Simulation summary

Compound	Symmetry	Case	Functional	Remark	Valence band maximum below the vacuum level [eV]
PtCuF₆ (101̄0) surface	R3̄	5.8 Å thin film	HSE	-	9.86
SnCsF₂Br (010) surface	Cm	7.1 Å thin film	BEEF-vdW	-	5.95
RbSnCl3	Amm2	(010) surface, 15.2 Å film	HISS	doubtful: the cells may differ in a second way, such as a distortion that only some of them made, so their differences needn't come from the stated change	5.86
In3Al2P3Sb2	R3m	(11-20) surface, 4.2 Å film	GGA-PBEsol	-	5.32